Computed values

HSE gives ZrSi2(010)/Si(001) interface with interstitial Cl (1.69 × 10¹⁴ atoms per square centimeter) (remark: another sort of site lies lower; the contact is strongly strained; a lone dopant may differ; an idealized interface; the same calculation in r2SCAN failed its lab check) a partition energy (inside ZrSi2 less inside Si) of -1.37 eV.